Simulation summary

At the PBEsol level, zinc metasilicate(001) surface [No. 12] (16.6 Å thin film) shows a conduction band minimum below the vacuum level of 4.88 eV.

According to PBEsol, the (11-20) surface of CuPt-ordered In2PAs [R3m] (6.3 Å film) has a conduction band minimum below the vacuum level of 4.61 eV.

At the PET-OMAD-S (machine-learned potential) level, MoTaW14 [No. 121] shows an arithmetic mean of the Voigt and Reuss shear moduli of 125.4 GPa, a VRH Young's modulus of 329.4 GPa, a highest phonon frequency at q = 0 for the cell used in the calculation of 271.9 cm⁻¹ and a ΔE_mix vs. P-4m2 W7Mo and P-4m2 W7Ta of 0.280 meV per atom.

At the PET-OMat-S (machine-learned potential) level, the (110) surface of TiNbRu2 [Fm-3m] (4.4 Å film) shows a surface energy γ of 2.04 J m-2.

At the PBEsol level, MoW2Si6(001) surface [No. 21] (13.2 Å thin film) shows an E_vac − E_F of 4.35 eV.

At the PBE level, InAlO3 [C2/m] shows a mean bond length at the Al site for 6-fold coordination of 1.979 Å.

According to PET-OMat-S (machine-learned potential), ordered YSc1.5Al0.5N3 [No. 47] has a formation energy from the elements of -1.62 eV/atom.

According to PBE, α-germanium(II) telluride(11-20) surface (8.3 Å thin film) has an E_vac − E_VBM of 4.51 eV.

At the MACE-MPA-0 (machine-learned potential) level, TiCrAgS4 [No. 74] shows a formation energy from the elements of -0.83 eV/atom.

At the WC level, ordered Ge1.5Si1.5N4 [No. 174] shows a calculated maximum bandgap in the neighbourhood of the Fermi energy of 3.238 eV and a calculated electronic gap between occupied and empty levels of 3.238 eV.

According to PBE, rock-salt manganous oxide(001) surface [No. 225] (6.7 Å thin film) (remark: not the ground state) has an E_vac − E_F of 3.13 eV.

At the r2SCAN level, a Ga_Pb center in plumbous fluoride [No. 71] (biaxial ε_∥ = +1.6% on (110), doping level 1/8) shows a maximum atom-resolved spin moment of 0.443 Bohr magnetons.

According to PET-OMAD-S (machine-learned potential), a Pd_Pb× center in PbZnPd6 [No. 123] (vs. pure elements, 32 atoms/cell) has an energy of formation of 1.31 eV.

According to optB88-vdW, a 2D sheet of Mg3ICl5 [No. 157] (2 ML) has a calculated band gap of 4.79 eV.

According to PBE, Ga3PdLa(100) surface [No. 119] (8.5 Å thin film) has an E_vac − E_F of 3.44 eV.

At the LDA level, a 2D sheet of Bi2Te2Se (remark: doubtful) shows an E_vac − E_VBM of 5.64 eV.

At the vdW-DF level, a 2D sheet of SnSSe [No. 8] (2 ML) (remark: doubtful) shows a m_e* of 0.35 m0.

At the r2SCAN level, ThNa2F6 [No. 189] shows a formation energy from the elements of -3.84 eV/atom.

According to PET-MAD-S 1.6 (machine-learned potential), Sn4C3Ge [R3m] has a formation energy from the elements of 0.71 eV/atom.

At the MACE-MPA-0+D3(BJ) (machine-learned potential) level, Ti2ZrSr3O9 [No. 164] shows a formation energy from the elements of -3.40 eV/atom.

According to PBEsol, manganese aluminium boride MAB phase(100) surface [No. 65] (4.3 Å thin film) has a surface energy γ of 3.48 J m-2.

According to PBEsol, In2SbGa6Al3P12 [No. 5] has a N(E) within ~0.4 eV of E_F of 0.096 states/eV per atom.

At the r2SCAN+D3(BJ) level, Zn substituting for Ga (next to 3 As and 1 Sb) in Ga2AsSb [P3m1] (1 in 18) (remark: doubtful: it includes the strain energy of another functional's geometry) shows a substitution energy E_sub of 0.32 eV.

According to PET-MAD-S 1.6 (machine-learned potential), ordered In0.5Al0.5N [No. 156] has an atomic volume of 12.9 Å^3/atom.

According to LDA, an As_S center (next to 3 Ti) in SnTiS4 [No. 164] (biaxial ε_∥ = -1.2% on (0001), doping level 1/16) has a substitution energy E_sub of 2.01 eV.

According to LDA+U, a 2D sheet of GeCrTe3 [No. 148] (2 ML) has an E_vac − E_VBM of 5.11 eV.

According to PBE+D3(BJ), a sheet of TaMoSe4 [C2/m] (1 layer) has a N(E) within ~0.2 eV of E_F of 0.613 states/eV per atom.

At the HSE03 level, a 2D sheet of beta-hafnium nitride iodide (2 ML) shows a conduction band minimum below the vacuum level of 3.83 eV.

According to PBE, a Cl_B center in Ru3LaB2 [No. 191] (on 1 of 12 sublattice sites) has a N(E) within ~0.4 eV of E_F of 0.682 states/eV per atom.

According to PBEsol, a 2D sheet of ordered W0.5Mo0.5Se1.5Te0.25S0.25 (remark: doubtful) has a conduction band minimum below the vacuum level of 3.80 eV.

At the WC level, MoRe3O12 [No. 123] shows a N(E) within ~0.4 eV of E_F of 0.200 states/eV per atom.

At the PBE level, tantalum(III) nitride(11-20) surface [No. 187] (5.8 Å thin film) shows a surface energy γ of 3.01 J m-2.